A manganese-for-gallium substitution next to a scandium-for-gallium substitution in GaN (charge 0, spin 2, about Cs symmetry, nucleus: Ga with 4 N at 1.94 to 1.95 Å, 3.13 Å from the atom with the most spin, mean of 2 alike) was studied in DD-PBE0 on HSE06 geometries, where its ⁶⁹Ga quadrupole coupling constant equals -2.56 MHz and its site spin magnetisation (Voronoi-cell integration) equals 0.010 electrons.
A niobium-for-gallium substitution in GaP (charge +1, spin 1/2, about D2d symmetry, nucleus: P with 3 Ga at 2.39 to 2.41 Å and 1 Nb at 2.42 Å, 2.42 Å from the atom with the most spin, mean of 4 alike) was studied in DD-PBE0 on HSE06 geometries, where its site spin magnetisation (Voronoi-cell integration) equals 0.011 electrons.